polar Pca2_1 ZrO2(001) slab between the Ti faces of two TiN(111) electrodes shorted together, 8 cation planes thick, rock-salt TiN strained to fit the film, abrupt single-domain model, polarization counted from cubic fluorite, with 1/2 N added for each outermost cation at its top interface, polarized away from the top interface by r²SCAN+rVV10 (remark: not checked against measurements; includes any change in the interface's reconstruction) => nitridation energy of the stoichiometric interface (relative to N2 at 0 K, uncorrected) -3.79 eV per N added